Calculated properties

[DD-r2SCANH with spin-orbit coupling] scheelite-type silver(I) perrhenate: calculated E_gap = 4.36 eV
[r²SCAN] LiLaI2 (P-6m2): calculated E_gap = 0.00 eV
[HSE] Ba2Ge (Pnma, No. 62): calculated E_gap = 0.32 eV
[r2SCAN+rVV10] KLi2Ru2P2 (I4/mmm, No. 139): calculated E_gap = 0.00 eV
[r2SCAN+rVV10] RbTlSe (Pnma, No. 62): calculated E_gap = 1.67 eV
[evGW0] Na2TiO3 (C2/c, No. 15): calculated E_gap = 6.89 eV
[GGA-PBE] TeO2 (P21/c): calculated E_gap = 2.48 eV [measured: TeO2 (α, P41212): optical gap = 3.75 eV]
[GW (G₀W₀@r2SCAN)] trisodium orthovanadate (Pmn2_1, No. 31): calculated E_gap = 7.04 eV
[r²SCAN] NdZnPO (R-3m, No. 166) (remark: 4f levels left out): calculated E_gap = 1.50 eV
[r2SCAN+rVV10] Cs4RbAu2Cl3 (P2/m, No. 10): calculated E_gap = 2.65 eV
[GW (G₀W₀@r2SCAN)] LiHg(BF4)F2 (P1, No. 1), start: r²SCAN: calculated E_gap = 9.14 eV
[HSE] calcium gallium sulfide (Fddd, No. 70): calculated E_gap = 3.95 eV [measured: band gap = 4.2 eV (orthorhombic)]
[HSE] Sr4SiAs4 (I-42m): calculated E_gap = 1.34 eV
[r²SCAN] Rb6W2MoO12 (Fddd, No. 70): calculated E_gap = 5.07 eV
[HSE] indium(II) sulfide (Pnnm, No. 58): calculated E_gap = 2.54 eV [measured: band gap = 2.07 eV (β, orthorhombic, indirect)]
[r2SCAN+rVV10] BiMg3Br3 (Pm-3m): calculated E_gap = 1.48 eV